Hf5TaFe4 [P4/mmm]
functional: SOGGA
electronic density of states near the Fermi level (within about 0.2 eV): 0.584 states/eV per atom

Ga8P3As4Sb [#6], Sn(As) center (site 2 of 4), sublattice concentration 1/8
functional: r2SCAN meta-GGA
calculated largest spacing between adjacent energy levels near the Fermi level: 0.335 eV
calculated electronic gap between occupied and empty levels: 0.000 eV

Al2Rb2SeS3 [#6]
functional: AM05
remark: doubtful: it includes the strain energy of another functional's geometry
mixing energy relative to RbAlS2 and RbAlSe2 in the Ama2 structure: -1.643 meV atom⁻¹

Fe4Mo(101) surface [#139], 8.4 Å thick
functional: TASK
remark: doubtful
magnetic moment: 2.19 Bohr magnetons per atom

VNiGe [Pnma], (010) surface, 7.2 Å film
functional: HSE06 hybrid DFT
magnetic moment: 0.84 Bohr magnetons per atom

Al4CuCo3 [#10]
functional: r²SCAN+rVV10
electronic density of states near the Fermi level (within about 0.2 eV): 0.503 states/eV per atom

Nb3Mo [P4/mmm], neutral Nb vacancy (next to 4 Mo and 4 Nb), 32-atom cell
functional: r2SCAN meta-GGA
electronic density of states near the Fermi level (within about 0.4 eV): 1.027 states/eV per atom

Y3GeTe2 [#164], neutral Te(Ge) center, vs. pure elements, 24 atoms/cell
functional: HSE06 hybrid DFT
remark: doubtful: it includes the strain energy of another functional's geometry
formation energy E_f: -0.80 eV

BiRhSr(010) surface [#11], 11.3 Å thick
functional: HSEsol
remark: doubtful: it includes the strain energy of another functional's geometry
γ_surf: 0.98 J/m2

BiAgSr2(110) surface [#225], 14.0 Å thick
functional: r2SCAN meta-GGA
mean distance to the closest neighbouring atom: 3.406 angstrom
slab thickness d between the centres of the outermost atoms: 11.39 angstrom
shortest interatomic distance: 3.344 angstrom

CsO3Cl [#160]
functional: HSE06@PBE
calculated minimum vertical band gap: 6.980 eV

Fe5Co3 [I4/mmm], (100) surface, 4.0 Å film
functional: HSE06 hybrid DFT
remark: doubtful
electron spin polarization in an energy window around E_F: -27.96 %